With r2SCAN ΔSCF on r2SCAN+rVV10 geometries, we obtain for a Nb atom (in Cl2Nb; bonded to 2 Cl, and to 3 Si of the surface) of reacted NbCl5 (split into Cl2Nb (on Si) and 3 × Cl (on Si)) on clean Si(100)-p(2×2) surface with asymmetric dimers (coverage 0.85 per nm²) (remark: not checked against measurements; other products may be lower; less sure, as electrons probably drifted into a level that the hole pulls down; less sure for a transition metal in a compound) a Nb 3d5/2 chemical shift referenced to the niobium atom bonded to 5 Cl in the free NbCl$_5$ molecule of -5.09 eV and a final-state component ΔE$_{final}$ of the Nb 3d5/2 shift from Nb bonded to 5 Cl in NbCl$_5$ gas of -2.75 eV.
Calculations on a Nb atom (bonded to 5 F) of gaseous niobium pentafluoride (NbF5) (isolated molecule) with HSE06 ΔSCF on r2SCAN+rVV10 geometries (remark: its lab check passed, but lacked some of these elements; less sure for a transition metal in a compound) yield a Nb 3d5/2 chemical shift referenced to the niobium atom bonded to 5 Cl in the free NbCl$_5$ molecule of 2.65 eV.
Calculations on a Nb atom (bonded to 5 Cl, and to 3 Ru of the surface) of intact adsorbed NbCl5 on bare Ru(0001) (coverage 0.99 per nm²) with r2SCAN ΔSCF on r2SCAN+rVV10 geometries (remark: not checked against measurements; less sure for a transition metal in a compound) yield a ΔE$_B$(Nb 3d5/2) relative to Nb bound to 5 Cl in NbCl$_5$(g), with the adsorbate-free work function φ added to the Fermi-referenced E$_B$ of -5.34 eV, an initial-state Nb 3d5/2 binding energy shift (vs. Nb bound to 5 Cl in gaseous NbCl$_5$, work function of the adsorbate-free surface added) of -1.89 eV and a screening contribution to the Nb 3d5/2 binding energy shift with respect to Nb bound to 5 Cl in gaseous NbCl$_5$, with the work function of the adsorbate-free surface added of -3.45 eV.